Calculated properties

Formula; System; Functional; Remark; Length of the new O-Li bond in the product [Å]
LiF(100) surface; ligand transfer F* + Hhfac → hfac* + HF, which hands hfac to a top Li atom (originally bonded to 5 F), 1.18 nm² surface cell; r2SCAN+rVV10; the product has a lower form; 1.98